According to HSE06, a C substitutional on O paired with a Mg substitutional on Hf in HfO2 in Pca21 (in its lowest form at each charge) (remark: not checked against measurements) has a lowest principal elastic dipole moment at charge +4 and E_F = E_v (positive sign: defect expands the lattice) of -2.3 eV, an intermediate principal component of the defect elastic dipole in charge state +4, Fermi energy at the valence-band maximum, positive for a defect that expands the host of 9.1 eV and a largest principal value of the elastic dipole tensor in charge state +4 with the Fermi level at the VBM (positive for lattice expansion) of 21.4 eV.